When iron in an interstitial position (Feᵢ) in zinc-blende GaAs (space group No. 216) is calculated with DD-RSH-CAM (remark: further charges may be stable), the zero-phonon line energy E_ZPL for capture of a hole by the defect with charge +1 is 1.09 eV, the Franck-Condon shift dFC for capture of a hole by a center of charge +1 is 0.20 eV, the ⟨ħω⟩ (h⁺ capture, initial q = +1) is 27 meV, the lower bound on the Huang–Rhys factor S for hole capture in charge state +1 is 7.5, the classical activation energy for non-radiative capture of a hole by the defect with charge +1 is 0.99 eV and the photoluminescence peak energy for radiative recombination of a valence-band hole with the defect in charge state +1 is 0.89 eV.

We ran HSE06 on hafnium on the zinc site (Hf_Zn) in zinc-blende ZnSe (remark: further charges may be stable) and found that its zero-phonon line energy E_ZPL for capture of a hole by the defect with charge +1 is 1.75 eV, its Franck-Condon shift dFC for capture of a hole by a center of charge +1 is 0.32 eV, its ⟨ħω⟩ (h⁺ capture, initial q = +1) is 25 meV, its lower bound on the Huang–Rhys factor S for hole capture in charge state +1 is 12.9, its classical activation energy for non-radiative capture of a hole by the defect with charge +1 is 1.57 eV and its photoluminescence peak energy for radiative recombination of a valence-band hole with the defect in charge state +1 is 1.43 eV.